Crystal  Symmetry  Theory  Result
Ti₄TaAg₃  P4/mmm, No. 123  r²SCAN  density 8.436 g/cm3; avg. NN distance rNN 2.858 Å; lattice parameter a 2.858 Å; length of lattice vector c 16.77 Å; mean distance between the silver site and the 12 closest atoms 2.893 Å
Sc₄Se₃STe₂  C2, No. 5  HSE  density 4.412 g/cm3; avg. NN distance rNN 2.674 Å; lattice parameter a 6.610 Å; lattice parameter b 12.66 Å; length of lattice vector c 6.609 Å; angle between the a and c axes of the conventional cell 106.6 degrees
Sr₂SiSe₅  Cm, No. 8  GGA-PBEsol  density 4.551 g/cm3; avg. NN distance rNN 2.508 Å; lattice parameter a 8.026 Å; lattice parameter b 10.13 Å; length of lattice vector c 6.650 Å; angle between the a and c axes of the conventional cell 126.2 degrees
BSiGeP  Cc  HSE  density 3.718 g/cm3; avg. NN distance rNN 2.100 Å; lattice parameter a 7.132 Å; lattice parameter b 7.131 Å; length of lattice vector c 6.139 Å; angle between the a and c axes of the conventional cell 125.4 degrees
Ti₃W₂Al  P4/mmm, No. 123  r²SCAN  density 9.275 g/cm3; avg. NN distance rNN 2.719 Å; lattice parameter a 3.229 Å; length of lattice vector c 9.242 Å; mean distance between the titanium site and the 14 closest atoms 2.937 Å
InAlO2  Pna21  HSE  density 4.456 g/cm3; avg. NN distance rNN 1.892 Å; lattice parameter a 5.673 Å; lattice parameter b 8.130 Å; length of lattice vector c 5.617 Å; mean distance between the indium site and the 4 closest atoms 2.717 Å
TaTiWSi₆  Fmm2, No. 42  r²SCAN  density 7.676 g/cm3; avg. NN distance rNN 2.623 Å; lattice parameter a 4.570 Å; lattice parameter b 8.030 Å; length of lattice vector c 13.70 Å; mean distance between the titanium site and the 10 closest atoms 2.658 Å
Cs₂RbKClF₃  Pm, No. 6  r²SCAN  density 3.630 g/cm3; avg. NN distance rNN 2.833 Å; lattice parameter a 7.353 Å; lattice parameter b 4.266 Å; length of lattice vector c 7.408 Å; angle between the a and c axes of the conventional cell 108.1 degrees